According to MACE-MPA-0 (machine-learned potential), CrTi2NbN4 (C2/m, monoclinic) has a shear modulus (VRH average) of 112.7 GPa, an E_VRH of 290.8 GPa, a ν_VRH of 0.290, a polycrystalline longitudinal sound velocity of 7.719 km/s, a speed of sound (shear waves, polycrystal) of 4.197 km/s and a Debye characteristic temperature from elastic data of 655.3 K.

At the SevenNet-l3i5 (machine-learned potential) level, MnFe2Co (I4/mmm, tetragonal) shows a shear modulus (VRH average) of 46.41 GPa, an E_VRH of 128.9 GPa, a C11 of 209.6 GPa, a C12 of 208.8 GPa, a C13 of 172.4 GPa and a C33 of 219.2 GPa.